Calculated properties

DFT-r2SCAN run on orthorhombic ReNF (Pna2_1), spin-unpolarized finished: shear modulus = 86 GPa, Young's modulus = 228 GPa
DFT-r2SCAN run on cubic Mg3Ni2Sb (Fd-3m) finished: density = 5.13 g/cm³, energy above competing phases = 52 meV/atom, cohesive energy = 3.08 eV/atom, states at Fermi level = 0.27 per eV per atom
DFT-r2SCAN run on monoclinic Ba2SrUO6 (P2_1/c) finished: volume = 17.4 Å³ per atom
a learned potential, on a structure that the potential relaxed and DFT didn't run on tetragonal CuInF6 (P4_2nm) finished: volume by a learned potential, on a structure that it relaxed and DFT didn't = 12.84 Å³ per atom, formation energy by a learned potential, on a structure that it relaxed and DFT didn't = -2.029 eV per atom, energy above rivals by a learned potential, on a structure that it relaxed and DFT didn't = 29 meV per atom
DFT-r2SCAN run on orthorhombic MgCrN2 (Pna2_1) finished: density = 3.72 g/cm³, energy above competing phases = 55 meV/atom, cohesive energy = 4.51 eV/atom, states at Fermi level = 0.11 per eV per atom
r²SCAN+U run on triclinic Co3F7 (P-1) finished: density = 4.07 g/cm³, energy above competing phases = 65 meV/atom
DFT-HSE06 run on orthorhombic SrGa2Se4 (strontium selenogallate) (Cccm) finished: calculated band gap = 2.79 eV
HSE06+D3 run on TlPH4I4 (I41/a) finished: volume = 27.9 Å³ per atom
r²SCAN+rVV10 run on monoclinic LiTaOCl4 (C2/m) finished: volume = 20.7 Å³ per atom
DFT-r2SCAN run on orthorhombic Mg5N2S2 (Ima2) finished: calculated band gap = 2.50 eV
DFT-r2SCAN run on cubic LiRu2Si (Fm-3m) finished: net moment = 0.00 μB per atom
DFT-HSE06 run on Li2CuAlP2 (I-42d) finished: calculated band gap = 1.54 eV
DFT-r2SCAN run on tetragonal Nb5Ni4P4 (I4/m) finished: density = 7.90 g/cm³, energy above competing phases = -49 meV/atom, cohesive energy = 5.87 eV/atom, states at Fermi level = 0.41 per eV per atom
DFT-r2SCAN run on tetragonal V8N (P4_2/mnm) finished: volume = 12.4 Å³ per atom
DFT-PBE run on Pb2MgTeO6 (Fm-3m) finished: energy of formation = -1.41 eV per atom
DFT-r2SCAN run on Ca2Zr3O8 (R-3m) finished: volume = 14.4 Å³ per atom